Simulation summary

Compound; System; Theory; Remark; Zn 2p3/2 core-level shift with respect to the substrate line [eV]
fluorinated wurtzite ZnO(10-10), with 11.9 F per nm²; "surface Zn atom (bonded to 2 F and O, and to O of the adsorbate; 0.2 Å below the adsorbate-free surface's top heavy atom) beside intact adsorbed iPrOH, coverage 0.75 per nm²"; HSE06 ΔSCF on r²SCAN+rVV10 geometries; "its lab check passed, but had no case like this; the surface is metastable, as it has a lower form; a bond of the surface opens"; 0.86